DFT results

Formula  Symmetry  System  Method  Work function [eV]
PtBe2  I4/mmm  (110) surface  DFT (r2SCAN)  5.41
hexagonal HfMgO₂  P6₃/mmc  (101̄3) slab  DFT (PBEsol)  3.73
tetragonal FeNi₂  P4/mmm  (113) slab  DFT (r2SCAN)  5.00
tetragonal Pt₈Te  I4/mmm  (211) slab  r2SCAN+rVV10  5.16